Computed values

Calculations on the (110) surface of CaHfSiO5 in C2/c (ending in O over CaSiO, O and O) with r²SCAN yield a surface energy of 1.48 J/m². With r²SCAN, we obtain for a (001) slab of BaNiGe in Pnma (terminated by Ba over Ge) a surface energy of 0.56 J/m².